Simulation summary

[HSE] CsAu3S2 (P-3m1), neutral Cs vacancy, 36-atom cell: calculated widest gap near the Fermi level = 2.937 eV, calculated gap between filled and empty levels = 0.000 eV